DFT results

Within r2SCAN, tetragonal SrCaO2 (P4/mmm) is found to have an atomic volume of 16 Å3/atom.